{"formula": "Ca₂Hg₇(0001) surface", "sg": "No. 164", "xc": "DFT (r2SCAN)", "adsorption energy of the undissociated H₂O molecule with the r²SCAN meta-GGA [eV]": -0.25}
{"formula": "Cu₂CdSiSe₄", "sg": "No. 121", "xc": "r²SCAN+rVV10", "compression modulus [GPa]": 71}
{"formula": "AuGeTe", "sg": "Pca21", "xc": "DFT (r2SCAN)", "modulus of rigidity [GPa]": 25, "tensile modulus [GPa]": 68}
{"formula": "Nb₃As(2 1 0) surface", "sg": "No. 86", "xc": "r²SCAN+rVV10", "remark": "perhaps lowered by a distortion", "surface energy σ [J m-2]": 2.37}
{"formula": "Ba₃Ga₃N₅", "sg": "No. 15", "xc": "DFT-PBEsol", "ρ [g cm⁻³]": 6.13, "signed distance to the hull of all other phases (positive above) [meV/atom]": 10, "expt.": "density = 6.004 g/cm³ (monoclinic, calculated from X-ray cell)"}
{"formula": "CaBi6O4(PO4)4", "sg": "P-1", "case": "(001) surface", "xc": "DFT (r2SCAN)", "adsorption energy of the undissociated H₂ molecule with the r²SCAN meta-GGA [eV]": -0.07}
{"formula": "LaIr4B4", "sg": "P42/n", "case": "(001) surface", "xc": "the study of adsorption in HSE06 (starting from r²SCAN's structures)", "adsorption energy E_ads of S at the HSE06 level [eV]": -2.56}
{"formula": "zhangpeishanite (barium fluorochloride)", "xc": "DFT (r2SCAN)", "compression modulus [GPa]": 47, "expt.": "bulk modulus = 62 GPa"}
{"formula": "2H-silver aluminate", "xc": "HSE06 with spin-orbit coupling where it matters, at 300 K", "conduction-band DOS effective mass from HSE06 [m0]": 0.65}
{"formula": "K₃In₂Te₄", "sg": "No. 58", "xc": "DFT (r2SCAN)", "compression modulus [GPa]": 16}
{"formula": "CrZrNbTe₄", "sg": "No. 8", "xc": "DFT (r2SCAN)", "net magnetization [μB per atom]": 0.00}
{"formula": "Cu8Ga7AlO16", "sg": "P1", "xc": "DD-r²SCANH with spin-orbit coupling", "calculated band-gap energy [eV]": 1.57}
{"formula": "magnesium telluride(1 1 0) surface", "sg": "No. 216", "case": "atoms: as cut", "xc": "HSE06, as a correction to r²SCAN+rVV10", "ionization energy (HSE06) [eV]": 5.50, "depth of the HSE06 conduction band minimum below the vacuum level [eV]": 2.17}
{"formula": "Li8Au", "sg": "I4/mmm", "xc": "DFT (r2SCAN)", "compression modulus [GPa]": 20}
{"formula": "SrMg7Hg8Cd16Se32", "sg": "P-42m", "xc": "HSEsol", "V/N [A^3/atom]": 28.0}
{"formula": "LaHg₂", "sg": "No. 191", "xc": "r²SCAN+rVV10", "modulus of rigidity [GPa]": 27, "tensile modulus [GPa]": 70}
{"formula": "Cu₃SbTe₄(1 1 0) surface", "sg": "No. 121", "xc": "r²SCAN+rVV10", "surface energy σ [J m-2]": 0.43}
{"formula": "lanthanum stannate", "sg": "No. 227", "xc": "hybrid DFT (HSE06)", "V/N [A^3/atom]": 13.9}
{"formula": "Y₅W₂O₁₂", "sg": "No. 12", "xc": "r²SCAN+U", "compression modulus [GPa]": 173}
{"formula": "Sc7Al8TaF48", "sg": "P-1", "xc": "hybrid DFT (HSE06)", "calculated band-gap energy [eV]": 2.21}
{"formula": "Hg₂CdTeSe₂", "sg": "No. 36", "xc": "r²SCAN+rVV10", "ρ [g cm⁻³]": 7.20, "signed distance to the hull of all other phases (positive above) [meV/atom]": 43, "cohesive energy (E_coh) [eV atom⁻¹]": 2.12}
{"formula": "spinel cadmium aluminum selenide", "xc": "derived from a search for surface states (r²SCAN+rVV10)", "remark": "may differ on a face or cut of like energy", "fraction of the bulk semilocal band gap retained at the surface [%]": 60}
{"formula": "14H-silicon carbide", "case": "Cuᵢ center", "xc": "the study of a defect (r²SCAN, against HSE06's band edges)", "defect formation enthalpy at mid-gap E_F under the growth conditions most favourable to the defect [eV]": 4.51, "Cu_i formation energy (E_F at midgap, elemental Cu reference) [eV]": 4.51}
{"formula": "NiZr(BO₃)₂", "sg": "No. 148", "xc": "r²SCAN+U", "largest atom-resolved magnetic moment [μB]": 1.74, "saturation magnetization [T]": 0.00, "energy of the lowest non-ferromagnetic order relative to the ferromagnetic state [meV per magnetic atom]": -1}